First-principles data

1. bare Cu(111) slab, HfCl4 adsorbed on a full inhibitor layer of methanethiol (bound by MeSH → CH3S* + ½ H2; 6.1 per nm²), less one molecule per cell,, 1.48 nm² cell, gas at 10 Pa: transition-state theory on optB88-vdW//r²SCAN+rVV10 (remark: not checked against measurements; the inhibitors move aside, over an unknown barrier; with estimated vibrations) log10 θ<sub>mol</sub>,eq (fractional, non-reactive) at 250 °C 0.0
2. a-SiO<sub>2</sub> slab with 4.1 surface OH per nm², tris(tert-butoxy)(hydroxy)silane adsorbed, 1.45 nm² cell, gas at 10 Pa: transition-state theory on optB88-vdW//r²SCAN+rVV10 (remark: not checked against measurements; one patch of a glass that a learned potential made; the slab has a lower form) log10 θ<sub>mol</sub>,eq (fractional, non-reactive) at 250 °C 0.0
3. a-TiO<sub>2</sub> slab with 4.1 surface OH per nm², MoO2Cl2 adsorbed on a full inhibitor layer of (dimethylamino)trimethylsilane (bound by SiMe3(NMe2) + H* → SiC3H9* + C2H7N; 3.4 per nm²), 1.46 nm² cell, gas at 10 Pa: transition-state theory on ωB97M-V//r²SCAN+rVV10 (remark: not checked against measurements; one patch of a glass that a learned potential made; with estimated vibrations) log10 θ<sub>mol</sub>,eq (fractional, non-reactive) at 400 °C -9.7
4. bare W(110), H2O adsorbed on a full inhibitor layer of butanethiol (bound by BuSH → C4H9* + S* + ½ H2; 2.7 per nm²), 1.48 nm² cell, gas at 10 Pa: transition-state theory on optB88-vdW//r²SCAN+rVV10 (remark: r2SCAN+rVV10 missed its lab check on layers' densities and losses; includes a rearrangement of the surface) log10 θ<sub>mol</sub>,eq (fractional, non-reactive) at 250 °C -7.1
5. a-Al<sub>2</sub>O<sub>3</sub> slab with 7.2 surface OH per nm², H2O adsorbed on a full inhibitor layer of ethanol (bound by EtOH + OH* → C2H5O* + H2O; 5.4 per nm²), 1.11 nm² cell, gas at 10 Pa: transition-state theory on optB88-vdW//r²SCAN+rVV10 (remark: r2SCAN+rVV10 missed its lab check on layers' densities and losses; one patch of a glass that a learned potential made; the reference surface relaxed to a lower form; the slab has a lower form) log10 θ<sub>mol</sub>,eq (fractional, non-reactive) at 250 °C -4.4
6. a-Si<sub>3</sub>N<sub>4</sub> with an areal density of 4.3 per nm² for NH<sub>2</sub> and 4.3 per nm² for NH, dicarbonyl(cyclopentadienyl)cobalt adsorbed, 1.16 nm² cell, gas at 10 Pa: transition-state theory on r²SCAN+rVV10 (remark: not checked against measurements; one patch of a glass that a learned potential made; the slab has a lower form) log10 θ<sub>mol</sub>,eq (fractional, non-reactive) at 250 °C -6.6
7. a-HfO<sub>2</sub> slab with 6.7 surface OH per nm², HfI4 adsorbed on a full inhibitor layer of trimethoxy(propyl)silane (bound by Si(nPr)(OMe)3 + H* → SiC5H13O2* + CH4O; 2.5 per nm²), 1.19 nm² cell, gas at 10 Pa: transition-state theory on rev-vdW-DF2//r²SCAN+rVV10 (remark: not checked against measurements; one patch of a glass that a learned potential made; with estimated vibrations) log10 θ<sub>mol</sub>,eq (fractional, non-reactive) at 250 °C -10.3
8. AlN(0001) with every outermost Al atom capped, 75% by NH<sub>2</sub> and 25% by NH<sub>3</sub>, acetylacetone (enol) adsorbed, 1.00 nm² cell, gas at 10 Pa: transition-state theory on optB88-vdW//r²SCAN+rVV10 (remark: not checked against measurements; the polar slab has an unscreened field) log10 θ<sub>mol</sub>,eq (fractional, non-reactive) at 250 °C -6.6
9. bare Ru(0001), (3-aminopropyl)triethoxysilane adsorbed, 1.01 nm² cell, gas at 10 Pa: transition-state theory on optB88-vdW//r²SCAN+rVV10 (remark: not checked against measurements; crowded by its periodic images) log10 θ<sub>mol</sub>,eq (fractional, non-reactive) at 250 °C 0.0
10. wz-CoO(0001) with 5.7 bridging OH nm⁻², as a model of the native oxide on cobalt, H2 adsorbed on a full inhibitor layer of acetic acid (bound by AcOH + OH* → C2H3O2* + H2O; 5.7 per nm²), 1.40 nm² cell, gas at 10 Pa: transition-state theory on rev-vdW-DF2//r²SCAN+rVV10 (remark: r2SCAN+rVV10 missed its lab check on layers' densities and losses; this method nearly closes the oxide's gap) log10 θ<sub>mol</sub>,eq (fractional, non-reactive) at 250 °C -8.4
11. bare TiN(100), benzaldehyde adsorbed, 1.16 nm² cell, gas at 10 Pa: transition-state theory on rev-vdW-DF2//r²SCAN+rVV10 (remark: not checked against measurements) log10 θ<sub>mol</sub>,eq (fractional, non-reactive) at 250 °C 0.0
12. bare Mo(110), MoOF4 adsorbed on a full inhibitor layer of aniline (bound by aniline → C6H6N* + ½ H2; 2.6 per nm²), 1.54 nm² cell, gas at 10 Pa: transition-state theory on rev-vdW-DF2//r²SCAN+rVV10 (remark: not checked against measurements; each molecule is taken to wait as the bound ion; its electronic state is in doubt; the adsorbed precursor is ionized, so this holds only at about one per cell; with estimated vibrations) log10 θ<sub>mol</sub>,eq (fractional, non-reactive) at 400 °C -2.0